DFT results

r2SCAN predicts that B<sub>i</sub> migration in Al1 Ti1 in P4/mmm, no. 123 (highest-energy TS for 3D migration, B coordination: 3 Al + 3 Ti) (remark: run without spin, though r2SCAN would give the crystal moments) has a shortest B-Al distance of 1.95 Å, a shortest B-Ti distance of 1.99 Å, a distance of B from the nearest ideal Al site of 1.38 Å and a length of B's hop of 2.83 Å.
r2SCAN with HSE06 band edges predicts that an Ir dopant on a Zr site in O2 Zr1 in Pca2<sub>1</sub>, no. 29 (chemical potentials referenced to the elemental phases) (remark: not checked against measurements) has a formation energy with Fermi level in mid gap of 10.11 eV and a most stable charge with Fermi level in mid gap of -1 e.
transition-state theory on ωB97M-V//r2SCAN+rVV10 with a CCSD(T) cluster correction gives the reaction O-SiMe3* + N2O → O-SiMe2(OMe)* + N2 (oxidant's insertion; following O-H* + SiMe3(NMe2) → O-SiMe3* + HNMe2; the grafted Si is bonded to one O of the surface) on alpha-cristobalite SiO<sub>2</sub> (101) surface, single silanol coverage 4.9 /nm² (surface supercell of 1.63 nm²) (remark: not checked against measurements) a log10 of the rate of crossing the barrier in s⁻¹ (from the gas at 1 Torr, per free site, 100 °C) of -31.0, a log10 of the rate of crossing the barrier in s⁻¹ (from the gas at 1 Torr, per free site, 200 °C) of -24.0, a log10 of the rate of crossing the barrier in s⁻¹ (from the gas at 1 Torr, per free site, 300 °C) of -19.4, a log10 of the rate of crossing the barrier in s⁻¹ (from the gas at 1 Torr, per free site, 400 °C) of -16.2, a log10 of the rate constant of crossing the barrier in s⁻¹ (from the adsorbed state, 100 °C) of -24.9 and a log10 of the rate constant of crossing the barrier in s⁻¹ (from the adsorbed state, 200 °C) of -17.1.
r2SCAN ΔSCF on r2SCAN+rVV10 geometries predicts that a surface Ru atom (bonded to 9 Ru, and to C and Ru of the adsorbate; 0.1 Å above the adsorbate-free surface's top heavy atom; one of 2 alike) beside intact adsorbed RuCp2 on clean Ru(0001) surface (coverage = 0.99/nm2) (remark: its lab check passed, but had no case like this; partly dissociated, with a bond stretched by over 18%; at best metastable, as a reacted form is lower) has a core-level Ru 3d5/2 binding energy (from the Fermi level, calibrated to one measured line) of 279.77 eV, a core-level Ru 3d5/2 binding-energy shift (relative to the substrate's own line) of -0.23 eV, an initial-state part of the Ru 3d5/2 shift (relative to the substrate's own line) of -0.23 eV and a final-state (screening) part of the Ru 3d5/2 shift (relative to the substrate's own line) of 0.00 eV.
RPBE predicts that Si at the coincidence interface of Rh(111) with Si-terminated 3C-SiC(111) (one solute atom per 0.75 nm², matched at 4:3 surface cells, rotated by 30°, SiC strained by 0.7% and 0.7%) (remark: the same calculation in r2SCAN missed its lab check; an idealized interface, with no sites tried inside the SiC; the conductor would break within itself first; includes a transfer of charge that parted faces wouldn't have) has a Rice-Wang change in the work of separation per solute atom (negative if embrittling) (solute on the SiC fracture surface) of 0.31 eV.
DD-r2SCAN gives a Mn substitutional in Si (lowest formation energy configuration for each q) a transition level above valence band (+1/0) of 0.29 eV, a pressure coefficient of the transition level's height above the valence band (+1/0) of -3 meV/GPa and a pressure coefficient of the transition level's depth below the conduction band (+1/0) of -14 meV/GPa. In experiments on Si (Fd-3m), the defect level above the valence band is 0.34 eV (for Mn, donor, substitutional).
ωB97M-V//ωB97X-D3(BJ) predicts that the gas-phase dissociative ionization e⁻ + TiFCl → TiF + Cl⁺ + 2 e⁻ (remark: not checked against measurements) has a thermochemical threshold energy at 0 K of 17.96 eV.
HSE06 ΔSCF on r2SCAN+rVV10 geometries gives a Si atom (bonded to 3 H and Si) of intact adsorbed Si2H6 on OH-terminated m-HfO<sub>2</sub>(-111) (terminal OH: 2.3 nm⁻², bridging OH: 2.3 nm⁻²) (coverage = 0.76/nm2) (remark: not checked against measurements) a core-level Si 2p3/2 binding-energy shift (relative to Si bonded to 3 H and Si in gaseous Si2H6) of -1.81 eV.
TASK on r2SCAN geometries predicts that crystalline InGaZnO<sub>4</sub> (R3m) at a substitutional Nb doping level of 3.1×10²¹/cm³ (In-site fraction 25%) (crystal with Ga and Zn in separate layers, periodic array of neutral dopants, at the undoped r2SCAN lattice, site symmetry 3m, no spin-orbit coupling) (remark: not checked against measurements; another form is close in energy, and other methods may prefer it; dopant states pin the Fermi level, so the carrier count is an estimate) has a mean energy of the majority-spin Nb d level in the conduction band (above the valence band edge) of 3.65 eV, a bottom of the majority-spin Nb d level in the conduction band (above the valence band edge) of 2.96 eV, a top of the majority-spin Nb d level in the conduction band (above the valence band edge) of 4.05 eV, a filling of the majority-spin Nb d level in the conduction band of 59 % and a share on Nb of the majority-spin Nb d level in the conduction band of 78 %.
HSE06 + one-dimensional multiphonon theory gives the In vacancy in Ga1 In1 O4 Zn1 in P2/m, no. 10 (cation-ordered structure, In site coordinated by 6 O, average distance 2.19 Å, total magnetic moment 2 μB for q = -1 and 1 μB for q = -2) (remark: one charge is never the lowest (negative U); the carrier changes its orbital on the way; from an extrapolated curve; near or past the s-wave limit, so it only shows fast capture; such values missed their lab check badly, and real capture can be far faster) a direct multiphonon capture cross-section at 300 K (hole capture at charge -2) of 9.5e-14 cm², a direct multiphonon capture cross-section at 150 K (hole capture at charge -2) of 1.7e-13 cm², a direct multiphonon capture cross-section at 450 K (hole capture at charge -2) of 6.6e-14 cm², a direct multiphonon capture coefficient at 300 K (hole capture at charge -2) of 7.8e-07 cm³/s and an activation energy of the capture cross-section near 300 K (hole capture at charge -2) of -0.02 eV.
r2SCAN gives C on Al's site next to interstitial O in α-Al2O3 in R-3c (charge +1, C1 symmetry, atom: the defect's O, with 1 C and 1 O as neighbours) a single-atom (Einstein) wavenumber (stiffest axis, with all other atoms held) of 775 cm-1, a single-atom (Einstein) wavenumber (middle axis, with all other atoms held) of 655 cm-1 and a single-atom (Einstein) wavenumber (softest axis, with all other atoms held) of 386 cm-1.
HSE06 gives a Cu dopant on a Si site in 4H-SiC (at the h site of Si, total magnetic moment 2 μ_B for q = -1 and 1 μ_B for q = -2) (remark: from an extrapolated curve; such barriers missed their lab check, and real ones can be far lower) a classical capture barrier from the configuration-coordinate curves (electron capture at charge -1) of 0.88 eV and a classical capture barrier from the configuration-coordinate curves (hole capture at charge -2) of 2.45 eV.